{"formula": "AlP (aluminum phosphide)", "sg": "Iba2, no. 45", "case": "(100) face", "xc": "DFT (r2SCAN)", "surface formation energy [J/m2]": 0.7}
{"formula": "CaTa3ON5", "sg": "Cmcm, no. 63", "case": "(110) face", "xc": "DFT (r2SCAN)", "surface formation energy [J/m2]": 1.1}
{"formula": "Mg2SbN3", "sg": "Imm2, no. 44", "case": "(011) face", "xc": "DFT (r2SCAN)", "remark": "may be polar", "surface formation energy [J/m2]": 1.7}
{"formula": "ZnO", "sg": "F-43m", "case": "(110) surface", "xc": "DFT (r2SCAN)", "surface formation energy [J/m2]": 1.1}
{"formula": "HfTiO", "sg": "Cmmm, no. 65", "case": "(131) face", "xc": "DFT (r2SCAN)", "surface formation energy [J/m2]": 2.0}
{"formula": "Pt4SeS3", "sg": "P-42m", "case": "(101) surface", "xc": "DFT (r2SCAN)", "surface formation energy [J/m2]": 1.1}
{"formula": "YGe3", "sg": "Cmcm, no. 63", "case": "(010) face", "xc": "DFT (LDA)", "surface formation energy [J/m2]": 1.2}
{"formula": "CdTe2", "sg": "Pnnm, no. 58", "case": "(011) face", "xc": "r2SCAN+rVV10", "remark": "perhaps lowered by a distortion", "surface formation energy [J/m2]": 0.4}
{"formula": "Sc3MoO6", "sg": "R-3, no. 148", "case": "(0001) face", "xc": "r2SCAN+U", "surface formation energy [J/m2]": 1.5}
{"formula": "Ge3Sb4Te3", "sg": "R3m", "case": "(11-20) surface", "xc": "r2SCAN+rVV10", "surface formation energy [J/m2]": 0.6}
{"formula": "NaInS2", "sg": "R-3m, no. 166", "case": "(21-34) face", "xc": "DFT (r2SCAN)", "surface formation energy [J/m2]": 0.5}
{"formula": "MnAg3", "sg": "I4/mmm, no. 139", "case": "(112) face", "xc": "DFT (r2SCAN)", "surface formation energy [J/m2]": 1.1}
{"formula": "NaInSb4", "sg": "F222, no. 22", "case": "(100) face", "xc": "r2SCAN+rVV10", "remark": "may be polar", "surface formation energy [J/m2]": 0.4}
{"formula": "ScSi (scandium monosilicide)", "sg": "Pnma, no. 62", "case": "(210) face", "xc": "DFT (r2SCAN)", "surface formation energy [J/m2]": 1.3}
{"formula": "NaLiCa4Sb2O2", "sg": "P4/mmm", "case": "(110) surface", "xc": "r2SCAN+rVV10", "surface formation energy [J/m2]": 1.1}
{"formula": "ordered Ba0.5Sr0.5AgO2", "sg": "P4/mmm, no. 123", "case": "(001) face", "xc": "DFT (r2SCAN)", "surface formation energy [J/m2]": 0.8}